Calculated properties

Task: estimate the PW6B95-D3(BJ)//ωB97X-D3(BJ) result for the gas-phase reaction Si(CH₃)₄ + SiH₃N(CH₃)₂ → Si(CH₃)₃(N(CH₃)₂) + SiH₃CH₃ (remark: not checked against measurements).
Answer: reaction enthalpy ΔHr (298 K) -6.5 kJ/mol

Q: What does r²SCAN-D4//ωB97X-D3(BJ) give for the gas-phase reaction In(CH₃)(OH)₂ + H₂O → In(OH)₃ + CH₄?
A: The reaction enthalpy ΔHr (298 K) is -35.5 kJ/mol.

Task: estimate the PW6B95-D3(BJ)//ωB97X-D3(BJ) result for the gas-phase protolysis TaI5 + CH3CH2OH → Ta(CH3CH2O)I4 + HI (remark: the same calculation in ωB97M-V missed its lab check on transition metals' reaction enthalpies).
Answer: reaction enthalpy ΔHr (298 K) -49.0 kJ/mol

Q: What does PW6B95-D3(BJ)//ωB97X-D3(BJ) give for the gas-phase protolysis Pt(CH3O)(CH3)(CO)2 + CH3OH → Pt(CH3O)2(CO)2 + CH4 (remark: the same calculation in ωB97M-V missed its lab check on transition metals' reaction enthalpies)?
A: The reaction enthalpy ΔHr (298 K) is -1.6 kJ/mol.

Q: What does r²SCAN-D4//ωB97X-D3(BJ) (ωB97X-V for some structures) give for the gas-phase oxidative addition Ru(PhEt) + CH4 → RuH(PhEt)(CH3) (PhEt: ethylbenzene) (remark: the same calculation in ωB97M-V missed its lab check on transition metals' reaction enthalpies)?
A: The reaction enthalpy ΔHr (298 K) is -102.9 kJ/mol.